{"formula": "silyl-transfer reaction RuOF4 + SiHCl3 → RuO(SiCl3)F3 + HF in the gas phase", "xc": "transition-state theory with Eckart tunneling on ωB97M-V//ωB97X-D3(BJ)", "remark": "not checked against measurements", "log10 rate constant (cm3 molecule-1 s-1, 100 °C, high-P limit)": -34.5, "log10 rate constant (cm3 molecule-1 s-1, 200 °C, high-P limit)": -30.4, "log10 rate constant (cm3 molecule-1 s-1, 300 °C, high-P limit)": -27.6, "log10 rate constant (cm3 molecule-1 s-1, 400 °C, high-P limit)": -25.7}
{"formula": "silyl-transfer reaction InCl3 + Si2Cl6 → In(SiCl3)Cl2 + SiCl4 in the gas phase", "xc": "transition-state theory with Eckart tunneling on r2SCAN-D4//ωB97X-D3(BJ)", "remark": "not checked against measurements", "log10 rate constant (cm3 molecule-1 s-1, 100 °C, high-P limit)": -34.5, "log10 rate constant (cm3 molecule-1 s-1, 200 °C, high-P limit)": -30.5, "log10 rate constant (cm3 molecule-1 s-1, 300 °C, high-P limit)": -27.8, "log10 rate constant (cm3 molecule-1 s-1, 400 °C, high-P limit)": -26.0}
{"formula": "gas-phase protolysis Rh(CH2CHCHCH2)Cp + CH3C(O)OH → Rh(CH2CHCHCH2)(CH3C(O)O) + CpH", "xc": "transition-state theory with Eckart tunneling on PBE0-D3(BJ)//ωB97X-D3(BJ)", "remark": "the same calculation in ωB97M-V missed its lab check on rates", "log10 rate constant (cm3 molecule-1 s-1, 100 °C, high-P limit)": -30.3, "log10 rate constant (cm3 molecule-1 s-1, 200 °C, high-P limit)": -27.1, "log10 rate constant (cm3 molecule-1 s-1, 300 °C, high-P limit)": -25.0, "log10 rate constant (cm3 molecule-1 s-1, 400 °C, high-P limit)": -23.5}
{"formula": "homogeneous gas-phase protolytic reaction between Ta(CH3)3Cl2 and PH3 producing Ta(CH3)2(PH2)Cl2 and CH4", "xc": "transition-state theory with Eckart tunneling on PBE0-D3(BJ)//ωB97X-D3(BJ)", "remark": "the same calculation in ωB97M-V missed its lab check on rates", "log10 rate constant (cm3 molecule-1 s-1, 100 °C, high-P limit)": -25.7, "log10 rate constant (cm3 molecule-1 s-1, 200 °C, high-P limit)": -23.3, "log10 rate constant (cm3 molecule-1 s-1, 300 °C, high-P limit)": -21.6, "log10 rate constant (cm3 molecule-1 s-1, 400 °C, high-P limit)": -20.4}